r2SCAN+rVV10 on r2SCAN geometries run on amorphous Si2N2O with one added La atom, charge q = +2, EF − E_VBM = Eg/2, mean of the per-cell minimum-energy sites (remark: not checked against measurements; a learned potential made the glass; charge or spin leaves the guest in some cells; the guest binds to a flaw of the glass in some cells; the glass settled further in some cells) finished: solution energy (against bulk La) = -1.11 eV, solution energy (against a free La atom) = -5.32 eV